DFT results

In the lab, unstrained Se (hexagonal, P3121) shows a static permittivity of 8.5 (300 K). Calculations on Se (#152) ((0001) in-plane biaxial strain of +1.5%) with PBE+D3(BJ) (remark: doubtful) yield a static dielectric constant of 22.6.
With PET-OMat-S (machine-learned potential), we obtain for InGa2Sb3 (#156) a formation energy from the elements of -0.11 eV atom⁻¹.
With DFT-r2SCAN, we obtain for Ti2Te3 (#163) (uniaxial strain ∥ [0001]: -0.8%) a ⟨ε⊥⟩ of 0.221 %.
Calculations on Ba2SrZr2SnO9 (#156) ((0001) in-plane biaxial strain of +2%) with PBE0@PBE yield a calculated smallest direct gap of 6.467 eV.
With DFT-PBEsol, we obtain for Ga6AlN3As4 (#160) ((0001) plane strained biaxially by +2%, remaining dimensions unchanged) a total energy per atom referenced to zero strain of 8.389 meV atom⁻¹ and an avg. in-plane stress (+ = tension) of 3.709 GPa.
Measurements on WO3 (P21/c) find a bulk modulus of 27 GPa. With DFT-PBEsol, we obtain for α-WO3 (#129) a compression modulus of 187 GPa.
Calculations on InCu7O4 (#10) ((100) in-plane biaxial strain of -1.5%) with DFT-PBE yield a total energy per atom referenced to zero strain of 1.078 meV atom⁻¹ and an avg. in-plane stress (+ = tension) of -0.747 GPa.
Calculations on RbAu3S2 (C2/m) with DFT-PBEsol (remark: doubtful: it includes the strain energy of another functional's geometry) yield a formation energy from the elements of -0.25 eV atom⁻¹.